DFT results

Ba2BeH6 [I-42m] by HSE06 => calculated energy band gap 4.05 eV
Zn2I3Br [C2] by HSE06 => calculated energy band gap 4.02 eV